Simulation summary

hexagonal Ti₂PBi (space group P6₃/mmc) / vdW-DF2 / ΔEf -0.60 eV per atom
YLuCu4O8 (space group I-4) / optPBE-vdW (remark: doubtful: it includes the strain energy of another functional's geometry) / ΔEf -1.87 eV per atom
MnFeNi4Ga2 (space group P4/mmm) / DFT (LDA) / ΔEf -0.24 eV per atom
orthorhombic NaAg₃ZrSe₂S₂ (space group Cmm2) / r²SCAN+SOC / ΔEf -0.87 eV per atom
monoclinic Pb₅Ge₃O₈ (space group Cm) / MACE-MPA-0 (machine-learned potential) / ΔEf -1.27 eV per atom
tetragonal YbBi₂O₄I (space group P4/mmm) / SCAN (remark: doubtful: it includes the strain energy of another functional's geometry) / ΔEf -1.72 eV per atom
orthorhombic NbWSn₂Te₈ (space group Pmm2) / PET-OMat-S (machine-learned potential) (remark: doubtful: it includes the strain energy of another functional's geometry) / ΔEf -0.06 eV per atom
tetragonal IrPtNi₄Al₆ (space group I4mm) / PET-OMat-S (machine-learned potential) / ΔEf -0.74 eV per atom